Computed values

La2ZnHg in Fm-3m was studied in revPBE (remark: doubtful: it includes the strain energy of another functional's geometry), where its enthalpy of mixing ΔH_mix from the Pm-3m end members LaZn and LaHg equals 6.726 meV atom⁻¹.